DFT results

[harmonic transition-state theory on rev-vdW-DF2] SiH₂I₂* → SiH₂I* + I* step on CsCl-type RuSi(110) with Ru/Si termination and a CO precoverage of 6.2 nm⁻², 0.97 nm² cell (remark: this method missed its lab check on clean surfaces' barriers; the saddle has no imaginary mode on a rigid slab): log₁₀(k_−1/s⁻¹), reverse step, per site with θ = 1 for each reacting adsorbate, T = 300 °C = -7.0, log10 of the unblocked reaction probability per gas-surface encounter at 300 °C (no blocking by the layer) = -6.6
[harmonic transition-state theory on r2SCAN+rVV10//rev-vdW-DF2] dissociation of adsorbed RuO₃ into adsorbed RuO₂ and O on Si-precovered Ru(0001) (15.7 Si atoms per nm²), 1.02 nm² cell (remark: the same calculation in rev-vdW-DF2 missed its lab check on clean surfaces' barriers; the barrier may be far too high, as the path may not begin at the reactant's lowest pose; the layer is metastable; only an estimate, as no saddle converged): log₁₀(k_−1/s⁻¹), reverse step, per site with θ = 1 for each reacting adsorbate, T = 300 °C = -1.9
[harmonic transition-state theory on rev-vdW-DF2] the reaction NH3* → NH2* + H* on Mo(110) precovered with 12.5 CO per nm², 1.12 nm² cell (remark: this method missed its lab check on clean surfaces' barriers): log₁₀(k_−1/s⁻¹), reverse step, per site with θ = 1 for each reacting adsorbate, T = 300 °C = 2.9
[harmonic transition-state theory on RPBE//rev-vdW-DF2] the reaction Al(CH3)3Cl* → Al(CH3)3* + Cl* on W(110) (remark: only an estimate, as no saddle converged; further bonds break past the saddle): log₁₀(k_−1/s⁻¹), reverse step, per site with θ = 1 for each reacting adsorbate, T = 300 °C = 11.7
[harmonic transition-state theory on RPBE//rev-vdW-DF2] Si₃H₈* → SiH₃SiH₂SiH₂* + H* step on the Si-terminated RhSi(011) slab (MnP prototype, axes b < a < c) (remark: it probably has a faster way to split): log₁₀(k_−1/s⁻¹), reverse step, per site with θ = 1 for each reacting adsorbate, T = 300 °C = 4.0, log10 of the fraction of gas-phase collisions with the surface that lead to reaction at 300 °C = -7.7
[harmonic transition-state theory on optB88-vdW//rev-vdW-DF2] dissociation of adsorbed Si₂H₆ into 2 adsorbed SiH₃ on the Si-terminated NiSi₂(111) surface precovered with 15.6 Ni per nm², 1.15 nm² cell (remark: the same calculation in rev-vdW-DF2 missed its lab check on clean surfaces' barriers; the surface itself rearranges): log₁₀(k_−1/s⁻¹), reverse step, per site with θ = 1 for each reacting adsorbate, T = 300 °C = 2.2, log10 of the fraction of gas-phase collisions with the surface that lead to reaction at 300 °C = 0.0
[harmonic transition-state theory on RPBE//rev-vdW-DF2] reaction of adsorbed Si₂H₆ with adsorbed F to give adsorbed SiH₃SiH₂ and adsorbed HF on Ir(211) pre-covered with 12.8 F atoms per nm², 1.09 nm² cell (remark: the layer rearranges into a higher form than its reference, and a lower one may exist; an adsorbed state may be short-lived; an adsorbate has partly split; an earlier saddle may be higher): log₁₀(k_−1/s⁻¹), reverse step, per site with θ = 1 for each reacting adsorbate, T = 300 °C = 6.7
[harmonic transition-state theory on RPBE//rev-vdW-DF2] elementary step CH₂C(CH₂)N* → CH₂C(CH)N* + H* on the Al/Cu-terminated η2-CuAl(001) surface, with cell axes ordered b < c < a (remark: the surface itself rearranges): log₁₀(k_−1/s⁻¹), reverse step, per site with θ = 1 for each reacting adsorbate, T = 300 °C = 5.2
[harmonic transition-state theory on RPBE//rev-vdW-DF2] the reaction Si3H8* → SiH3SiH2SiH2* + H* on Ni/Si-terminated NiSi(111) precovered with 1.9 dmap per nm², 1.54 nm² cell, dmap: 1-dimethylamino-2-propoxide (remark: the layer rearranges into a lower form than its reference; the layer has a lower arrangement that the search missed; getting through the layer probably has a higher barrier; no saddle, as the path falls straight to the products): log₁₀(k_−1/s⁻¹), reverse step, per site with θ = 1 for each reacting adsorbate, T = 300 °C = -3.0
[harmonic transition-state theory on rev-vdW-DF2] adsorbed Al(CH₃)₃ splitting into adsorbed Al(CH₃)₂ and adsorbed CH₃ on the Al-terminated (100) facet of RuAl, precovered with 6.5 CH₃ nm⁻², 1.07 nm² cell (remark: this method missed its lab check on clean surfaces' barriers; the layer rearranges into a higher form than its reference, and a lower one may exist; an adsorbed state may be short-lived; only an estimate, as no saddle converged): log₁₀(k_−1/s⁻¹), reverse step, per site with θ = 1 for each reacting adsorbate, T = 300 °C = 6.0
[harmonic transition-state theory on rev-vdW-DF2] Al(C₂H₅)₂I* dissociating to Al(C₂H₅)I* + C₂H₅* on Al/Cu-terminated θ-CuAl₂ (101) (remark: this method missed its lab check on barriers; the barrier may be far too high, as the path may not begin at the reactant's lowest pose; no saddle was found on the path): log₁₀(k_−1/s⁻¹), reverse step, per site with θ = 1 for each reacting adsorbate, T = 300 °C = 9.4, log10 of the fraction of gas-phase collisions with the surface that lead to reaction at 300 °C = 0.0
[harmonic transition-state theory on rev-vdW-DF2] the reaction SiI3N(CH3)2* → SiI2N(CH3)2* + I* on Si-terminated HfSi(210) (axes b < c < a) (remark: this method missed its lab check on barriers; it probably has a faster way to split; further bonds break past the saddle): log₁₀(k_−1/s⁻¹), reverse step, per site with θ = 1 for each reacting adsorbate, T = 300 °C = 1.7, log10 of the fraction of gas-phase collisions with the surface that lead to reaction at 300 °C = 0.0
[harmonic transition-state theory on r2SCAN+rVV10//rev-vdW-DF2] reaction SiH3Cl* → SiH3* + Cl* on Si-terminated PtSi(011) (axes b < a < c) precovered with 6.3 Cl per nm², 1.58 nm² cell (remark: the same calculation in rev-vdW-DF2 missed its lab check on clean surfaces' barriers; the layer rearranges into a higher form than its reference, and a lower one may exist; the surface itself rearranges): log₁₀(k_−1/s⁻¹), reverse step, per site with θ = 1 for each reacting adsorbate, T = 300 °C = 0.7
[harmonic transition-state theory on RPBE//rev-vdW-DF2] Mo(HBr)(NH)Br₃* → Mo(NH)Br₃* + HBr* on the Mo/N-terminated β-Mo₂N(001) surface (remark: the program warned about an electronic state): log₁₀(k_−1/s⁻¹), reverse step, per site with θ = 1 for each reacting adsorbate, T = 300 °C = 4.3
[harmonic transition-state theory on r2SCAN+rVV10//rev-vdW-DF2] the reaction SiH3CH3* → SiH2CH3* + H* on Si-terminated NbSi2(10-12) precovered with 6.5 Br per nm², 1.53 nm² cell (remark: the same calculation in rev-vdW-DF2 missed its lab check on clean surfaces' barriers; the surface itself rearranges): log₁₀(k_−1/s⁻¹), reverse step, per site with θ = 1 for each reacting adsorbate, T = 300 °C = 4.3, log10 of the unblocked reaction probability per gas-surface encounter at 300 °C (no blocking by the layer) = -8.0
[harmonic transition-state theory on rev-vdW-DF2] the reaction Si2H6* → 2 SiH3* on Co/Si-terminated CoSi(100) precovered with 0.6 iPr-dad per nm², 1.56 nm² cell, iPr-dad: 1,4-diisopropyl-1,4-diazabutadiene (remark: this method missed its lab check on clean surfaces' barriers): log₁₀(k_−1/s⁻¹), reverse step, per site with θ = 1 for each reacting adsorbate, T = 300 °C = 2.4, log10 of the unblocked reaction probability per gas-surface encounter at 300 °C (no blocking by the layer) = 0.0
[harmonic transition-state theory on rev-vdW-DF2] acetylacetonate release SiCl₃OC(CH₃)(CHC(CH₃)(O))* → acac* + SiCl₃* on mixed Co/Si-terminated CoSi₂(110), acac: acetylacetonate (remark: this method missed its lab check on barriers; only an estimate, as no saddle converged): log₁₀(k_−1/s⁻¹), reverse step, per site with θ = 1 for each reacting adsorbate, T = 300 °C = 2.2, log10 of the fraction of gas-phase collisions with the surface that lead to reaction at 300 °C = 0.0
[harmonic transition-state theory on rev-vdW-DF2] H₂* → 2 H* on aluminum/cobalt-terminated CoAl(110) precovered with 7.7 CH₃* per square nanometre, 0.91 nm² cell (remark: this method missed its lab check on clean surfaces' barriers): log₁₀(k_−1/s⁻¹), reverse step, per site with θ = 1 for each reacting adsorbate, T = 300 °C = -3.9, log10 of the unblocked reaction probability per gas-surface encounter at 300 °C (no blocking by the layer) = -11.7
[harmonic transition-state theory on optB88-vdW//rev-vdW-DF2] dissociation of adsorbed WOCl₄ into adsorbed WOCl₃ and Cl on O-covered, Si-terminated tetragonal WSi₂(112) (12.1 O nm⁻²), 1.24 nm² cell (remark: the same calculation in rev-vdW-DF2 missed its lab check on clean surfaces' barriers; the surface itself rearranges; the layer rearranges into a higher form than its reference, and a lower one may exist; an adsorbed state may be short-lived; the barrier may be far too high, as the path may not begin at the reactant's lowest pose; may include a further rebuilding of the surface; a lower path, on which other bonds change too, may exist): log₁₀(k_−1/s⁻¹), reverse step, per site with θ = 1 for each reacting adsorbate, T = 300 °C = 6.0
[harmonic transition-state theory on r2SCAN+rVV10//rev-vdW-DF2] SiH₂I₂(ads) → SiH₂I(ads) + I(ads) on Ti₅Si₃(0001) with mixed Si/Ti termination (remark: the same calculation in rev-vdW-DF2 missed its lab check on barriers; run without spin, with rev-vdW-DF2's change with spin added; the program warned about an electronic state; it probably has a faster way to split): log₁₀(k_−1/s⁻¹), reverse step, per site with θ = 1 for each reacting adsorbate, T = 300 °C = -6.9, log10 of the fraction of gas-phase collisions with the surface that lead to reaction at 300 °C = 0.0
[harmonic transition-state theory on optB88-vdW//rev-vdW-DF2] NH₃(a) + Cl(a) → NH₂(a) + HCl(a) on Ni₂Al₃(101̄1) (Al-terminated) (remark: the same calculation in rev-vdW-DF2 missed its lab check on barriers): log₁₀(k_−1/s⁻¹), reverse step, per site with θ = 1 for each reacting adsorbate, T = 300 °C = 9.0
[harmonic transition-state theory on r2SCAN+rVV10//rev-vdW-DF2] reaction Ni(Cp)* → Ni(cyclo[CCHCHCHCH])* + H* on Ni(111) (remark: the same calculation in rev-vdW-DF2 missed its lab check on barriers; an adsorbate's ring lies on the surface, and has nearly left its metal; the barrier may be too low, as DFT didn't follow the whole path): log₁₀(k_−1/s⁻¹), reverse step, per site with θ = 1 for each reacting adsorbate, T = 300 °C = 7.3
[harmonic transition-state theory on r2SCAN+rVV10//rev-vdW-DF2] reaction SiH* → H* + Si* on Si-terminated Mo3Si(110) precovered with 8.9 C per nm², 1.35 nm² cell (remark: the same calculation in rev-vdW-DF2 missed its lab check on clean surfaces' barriers; the surface itself rearranges; the layer rearranges into a higher form than its reference, and a lower one may exist; an adsorbed atom has sunk below the surface; an adsorbed state may be short-lived; the barrier may be far too high, as the path may not begin at the reactant's lowest pose; may include a further rebuilding of the surface): log₁₀(k_−1/s⁻¹), reverse step, per site with θ = 1 for each reacting adsorbate, T = 300 °C = 2.9
[harmonic transition-state theory on r2SCAN+rVV10//rev-vdW-DF2] step Rh(1,3-CHD)* ⟶ Rh(cyclo[CH₂CHCHCHCHCH])* + H* on the (100) surface of Rh, chd: 1,3-cyclohexadiene (remark: the same calculation in rev-vdW-DF2 missed its lab check on barriers; a bond is so stretched that an adsorbate may be little more than its pieces): log₁₀(k_−1/s⁻¹), reverse step, per site with θ = 1 for each reacting adsorbate, T = 300 °C = -0.4